First-principles data

According to PBE, a neutral copper vacancy defect (site 4 of 4) in monoclinic Cu7InO4 in P2/m, no. 10 (24-atom cell) has a computed widest gap near the Fermi level of 0.348 eV and a computed gap between filled and empty levels of 0.000 eV.
According to PBE, the (11-20) surface plane of rhombohedral PdCo in R-3m, no. 166 (6.7 Å film) has a mean distance to the nearest neighbour of 2.507 Å, a distance between the film's outermost nuclei of 5.447 Å and a shortest distance between two atoms of 2.354 Å.
According to r²SCAN+rVV10, a two-dimensional (2D) nanosheet of monoclinic InBi2SbTe6 in Pm, no. 6 (2 layers) has a computed band gap of 0.3 eV.
At the PET-OMat-S (machine-learned potential) level, rhombohedral Fe2MoHfSb2 in R3m, no. 160 shows a bulk modulus of 140 GPa.
At the r²SCAN level, a chlorine dopant on an oxygen site in rhombohedral ordered Cd0.5Zn0.5O in R-3m, no. 166 (25% Cl) shows a lattice constant a of 3.203 Å, a lattice constant c of 19.25 Å, a mean distance from the doped site to its 6 nearest neighbours of 2.807 Å and a change in volume per atom of 26.06 %.
At the PBE level, the (110) surface plane of tetragonal ordered Hf0.5Ti0.5N in P4/mmm, no. 123 (6.6 Å film) shows a density of states within about 0.2 eV of the Fermi level of 0.420 states/eV per atom.
According to BLYP, an aluminum dopant on a silicon site (3-fold site) in rhombohedral Si2CGe in R3m, no. 160 (under +0.5% of biaxial strain in the (0001) plane (on the ordered crystal's own axes), 12.5% Al) has a density of states within about 0.4 eV of the Fermi level of 0.126 states/eV per atom.
At the HSE06@PBE level, a two-dimensional (2D) nanosheet of ZnSn3O4 (remark: doubtful) shows an ionization potential of 5.6 eV.
According to LDA, the (11-20) surface plane of rhombohedral SnCdTe3 in R3m, no. 160 (4.4 Å film) has an ionization potential of 5.2 eV.
Measurements on CaO (Fm-3m) find an electron affinity of 1 eV. According to PBE+D3(BJ), the (110) surface of rock-salt CaO in Fm-3m (8.6 Å film) has an electron affinity of 1.5 eV.
According to PBEsol, a titanium dopant on a hafnium site (next to 3 C and 3 N) in trigonal ZrHf2CN2 in P3m1, no. 156 (1 in 8) has a density of states within about 0.4 eV of the Fermi level of 0.285 states/eV per atom.
According to optB88-vdW, a two-dimensional (2D) nanosheet of trigonal PtPBr in P3m1, no. 156 (1 layer) (remark: doubtful) has an electron affinity of 4.6 eV.